compound & space group & system & method & remark & result \\
\hline
freestanding (011)-oriented Hf$_{0.5}$Zr$_{0.5}$O$_2$ thin film 8 cation layers thick, cut from the ferroelectric orthorhombic Pca2_1 phase & - & polar axis along c, alternating Hf and Zr planes, 2 OH⁻ adsorbed on the positive surface and 2 H⁺ on the negative surface per 37 Å² cell & r2SCAN+rVV10 & not checked against measurements & ⟨d(M–OH)⟩ for μ_3-OH on the P− face 2.37 Å; mean net charge from Bader analysis of OH with 3 cation neighbours on the polarisation's negative face -0.74 e \\
Br-terminated Si(100)-(2×1) (one Br per dimer atom) & - & one impact of a neutral 25 eV Ar atom, incident along the normal, on a line that passes 0.53 Å from Si 2.5 Å below the top and 1.39 Å from Si 3.8 Å below the top, slab at 0 K, depths below the host's highest atom, negative above it & r2SCAN molecular dynamics & one trajectory, not a mean & kinetic energy of the target slab 464.7 fs into the simulation 7.39 eV; kinetic energy of the target slab 506.7 fs into the simulation 6.37 eV \\
(110) surface of molybdenum with a 2×1 superstructure of oxygen in threefold hollows at half-monolayer coverage & - & surface Mo atom (bonded to H, 2 O and 10 Mo; 1.1 Å below the adsorbate-free surface's top heavy atom) beside adsorbed atomic H, θ = 0.89 nm⁻² & r2SCAN+rVV10 & - & bonded Mo–H distance 2.03 Å; min. Mo-O bond distance 2.04 Å; maximum Mo–O bond length 2.06 Å; shortest Mo–Mo bond length 2.64 Å; longest Mo-Mo bond distance 3.19 Å \\
rock-salt Al$_{0.67}$Sc$_{0.33}$N with 18.8% Si substitution and 6.25% compensating cation vacancies (both per cation site) & - & fully relaxed Al$_{20}$Sc$_{16}$Si$_9$N$_{48}$ supercell, one special quasi-random structure & r2SCAN+rVV10 & the same calculation in HSE06 missed its lab check & calculated band gap (counting any defect levels) 1.82 eV \\
gaseous Ru(dmae) & - & name: (2-dimethylaminoethoxo)ruthenium & B2GP-PLYP-D3(BJ)//ωB97X-D3(BJ) & a ground state's spin is unsure; spin-contaminated & electronic spin-state splitting E$_{quartet}$ − E$_{doublet}$ 0.08 eV \\
the gas-phase dissociation TaF3(OH)⁻ → TaF3 + OH⁻ & - & - & ωB97M-V//ωB97X-D3(BJ) & not checked against measurements & dissociation energy at 0 K 4.50 eV \\
Mo⁺ + NH$_2$⁻ ion-pair channel in electron collisions with gas-phase Mo(NH$_2$) & - & - & r2SCAN-D4//ωB97X-D3(BJ) & not checked against measurements; a structure keeps a stray imaginary mode & minimum energy thermochemically required for the reaction at 0 K 9.54 eV \\
the reaction Mo(NH2)I* → Mo(NH2)* + I* on Mo/N-terminated β-Mo2N(001) & - & - & harmonic transition-state theory on rev-vdW-DF2 & this method missed its lab check on barriers & log10 of the reverse rate coefficient in s⁻¹ per surface site at 300 °C, for unit coverages of the reacting species 11.0 \\
gaseous NiI2 & - & name: nickel diiodide & ωB97X-D3(BJ) & - & Ni partial atomic charge (Hirshfeld) 0.27 e; Hirshfeld charge q(I) per atom -0.13 e; integrated spin density on the Ni atom (Hirshfeld partitioning) 1.59; Hirshfeld N$_α$ − N$_β$ for each I atom 0.21 \\
F atom elimination from SiOFBr upon gas-phase electron capture to leave the SiOBr⁻ anion & - & - & r2SCAN-D4//ωB97X-D3(BJ) & not checked against measurements & minimum energy thermochemically required for the reaction at 0 K 2.90 eV \\
neutral Ni atom interacting with a neutral Nb atom in vacuum & - & spin treatment: unrestricted, state: lowest found & scalar-relativistic r2SCAN & - & mean-square total spin ⟨S²⟩ at a distance of 1.2 Å 3.82; mean-square total spin ⟨S²⟩ at a distance of 1.3 Å 3.81; mean-square total spin ⟨S²⟩ at a distance of 1.4 Å 3.80; mean-square total spin ⟨S²⟩ at a distance of 1.5 Å 3.81; mean-square total spin ⟨S²⟩ at a distance of 1.6 Å 3.76; mean-square total spin ⟨S²⟩ at a distance of 1.8 Å 3.79 \\
surface reaction H$_2$(ads) → 2 H(ads) on Rh(111) with 2.5 preadsorbed EtCp ligands per nm² & - & slab area 1.57 × 10⁻¹⁴ cm² per cell & rev-vdW-DF2 & this method missed its lab check on clean surfaces' barriers & reverse activation barrier from the separately adsorbed products 0.78 eV; saddle-point energy with respect to the gaseous reactant -0.04 eV \\
Sm-substituted polar orthorhombic Hf$_{0.5}$Zr$_{0.5}$O$_2$ with Sm on 6.25% of cation sites and 1.56% of the O sites vacant to compensate it & - & fully relaxed Hf$_{15}$Zr$_{15}$Sm$_2$O$_{63}$ supercell, one special quasi-random structure & DFT (LDA) & not checked against measurements & Hill average of the bulk modulus, K$_H$ 220 GPa; modulus of rigidity (Hill average) 104 GPa \\
Al$_3$Cu$_2$ & No. 164 & N$_\text{i}$ center & DFT-r2SCAN & not checked against measurements & formation energy relative to the most stable N site in the extreme Cu-rich limit, where a native defect has zero formation energy 0.65 eV; formation energy relative to the most stable N site in the extreme Al-rich limit, where a native defect has zero formation energy 1.12 eV; ΔE$_f$ relative to the most stable N site (midpoint chemical potentials) 0.88 eV \\
gas-phase fragmentation of SnBrI$_2$⁺ to Br⁺ and neutral SnI$_2$ & - & - & ωB97M-V//ωB97X-D3(BJ) & not checked against measurements & dissociation energy at 0 K 5.37 eV \\
wurtzite AlN with Ca on 16.7% of the cation sites and Zr on 16.7% of the cation sites & - & (0001) film at -1% biaxial strain, one quasi-random Al32Ca8Zr8N48 cell & DFT-PBEsol & not checked against measurements & ε$_⊥$(0) relative to c at fixed strain 10.80; static dielectric constant along c at fixed strain 13.60 \\
reaction CuO(Cp)* → Cu(Cp)* + O* on Cu(111) & - & - & harmonic transition-state theory on RPBE//rev-vdW-DF2 & the saddle has no imaginary mode on a rigid slab & lg(k$_{fwd}$/s⁻¹) at 200 °C 10.0; lg(k$_{fwd}$/s⁻¹) at 300 °C 10.4; lg(k$_{fwd}$/s⁻¹) at 400 °C 10.7; log10 of the reverse rate coefficient in s⁻¹ per surface site at 300 °C, for unit coverages of the reacting species 7.2 \\
reaction Ta((CH3)3CN)* → Ta* + (CH3)3CN* on N-terminated ε-TaN(10-11) & - & - & optB88-vdW//rev-vdW-DF2 & the same calculation in rev-vdW-DF2 missed its lab check; no saddle, and the path may rise further & energy of the highest point on the proposed path relative to the adsorbed reactant 1.09 eV \\
gas-phase reaction B(NMe2)(OH)2 → B(NMe2)(OH) + OH & - & - & PBE0-D3(BJ) & - & interatomic distance from boron to the oxygen atom of the leaving ligand in the reactant 1.380 Å; summed Wiberg-Mayer bond order to the departing ligand 1.06; relaxed force constant (1/compliance constant) of the scissile bond 572 N/m; sum of Bader atomic charges over the leaving ligand in the reactant -0.81 e; electronic bond dissociation energy without fragment relaxation 599 kJ/mol \\
gaseous GeHMe3 & - & name: trimethylgermane & ωB97M-V without VV10//ωB97X-D3(BJ) & - & magnitude of the dipole moment 0.49 D \\
gaseous Hf(NMe2)3(OMe) & - & name: tris(dimethylamido)(methoxo)hafnium & B2GP-PLYP-D3(BJ)//ωB97X-D3(BJ) & not checked against measurements & vertical ionization energy 7.72 eV; adiabatic ionisation potential (AIP) 6.97 eV \\
reaction Ru(acac)2(CO)2* → Ru(acac)(CO)2* + acac* on Ru(10-15) & - & acac: acetylacetonate & rev-vdW-DF2 & this method missed its lab check; DFT didn't follow the whole path & energy barrier for the surface reaction from the adsorbed initial state 0.03 eV; saddle-point energy with respect to the gaseous reactant -3.34 eV \\
InAs (F-43m) at 6.25% C occupancy of the As site (1.1×10²¹ C atoms per cm³) & - & ordered doping with neutral centers, lattice parameters constrained to undoped r2SCAN+rVV10 values, excluding spin-orbit coupling & HSE06 on r2SCAN geometries & not checked against measurements & p/N$_A$ 1; calculated bandgap of the undoped material 0.382 eV \\
neutral Mg atom interacting with a neutral Sc atom in vacuum & - & lowest state found, E(AB) − E(A) − E(B) & scalar-relativistic ωB97M-V & not checked against measurements & two-body interaction energy at 0.15 Å separation 9025.4 eV; two-body interaction energy at 0.2 Å separation 5182.8 eV; two-body interaction energy at 0.25 Å separation 3250.5 eV; two-body interaction energy at 0.3 Å separation 2201.1 eV; two-body interaction energy at 0.35 Å separation 1580.2 eV; two-body interaction energy at 0.4 Å separation 1134.5 eV \\
dissociation of MoO$_2$Cl* into MoOCl* and O* on Si-terminated hexagonal MoSi$_2$(10$\bar{1}$1) & - & - & r2SCAN+rVV10//rev-vdW-DF2 & the same calculation in rev-vdW-DF2 missed its lab check; only an estimate, as no saddle converged & energy barrier for the surface reaction from the adsorbed initial state 0.65 eV \\
tricarbonyl(1,3-cyclohexadiene)ruthenium adsorbed on bare RuAl(110) & - & associative (non-dissociative) adsorption at 1.00 nm⁻² & r2SCAN+rVV10 & - & total Bader charge summed over the adsorbate atoms, net of nuclear charge -2.21 e; ΔWF on adsorption -0.57 eV \\
2H-MoSe2 (P63/mmc) with V on 3.12% of the Mo sites (5.0×10²⁰ cm⁻³) & - & bulk layered crystal, periodic array of neutral dopants, at the undoped r2SCAN+rVV10 lattice, no spin-orbit coupling & TASK on r2SCAN+rVV10 geometries & not checked against measurements & Fermi level depth below the valence band maximum (undoped host, rigid-band approximation, same hole concentration) 0.254 eV; Fermi-level DOS of the undoped crystal in the rigid-band approximation (RBA) at the same hole density p 3.1e+21 per eV per cm³ \\
gas-phase dissociative electron attachment e⁻ + BH2(SiMe3) → BH2⁻ + SiMe3 & - & - & B2GP-PLYP-D3(BJ)//ωB97X-D3(BJ) & not checked against measurements; a ground state's spin is unsure & minimum energy thermochemically required for the reaction at 0 K 3.47 eV \\
monoclinic hafnium(IV) oxide & No. 14 & Mo$_\text{i}$ center, total spin moment of 2 μB in the +4 charge state and 1 μB in the +3 charge state & DFT-r2SCAN & the spin is unsure; an unsure charge correction; the host also self-traps holes; such energies were too low in their lab check & vertical photoluminescence energy for hole capture at charge +3 0.51 eV; E$_{abs}$ for hole photoemission to the valence band from q = +4 (vertical) 2.08 eV \\
SiH$_3$⁻ formation from gaseous Y(SiH$_3$)$_3$ by electron-induced ion-pair dissociation, leaving Y(SiH$_3$)$_2$⁺ & - & - & PBE0-D3(BJ)//ωB97X-D3(BJ) & not checked against measurements; a ground state's spin is unsure & minimum energy thermochemically required for the reaction at 0 K 7.26 eV \\
Y,Si-codoped polar orthorhombic (Pca2_1) ZrO$_2$ with Y on 6.25% and Si on 3.12% of the cation sites and compensating vacancies on 1.56% of the O sites & - & cell relaxed to zero stress, single Zr$_{29}$Y$_2$SiO$_{63}$ SQS, all units switched together via the tetragonal structure & r2SCAN+rVV10 & - & volume per cation at the transition state 34.13 Å3; calculated band gap (at the transition state) 4.00 eV \\
zinc-blende gallium monoarsenide & - & V$_\text{Ga}$ center, charge -1, spin 1, about C3v symmetry, nucleus: Ga with 4 As at 2.44 to 2.47 Å, 2.44 Å from the atom with the most spin, mean of 3 alike & PBEsol on HSE06 geometries & probably depends on the cell's size & net spin within the atom's Voronoi cell 0.011 electrons \\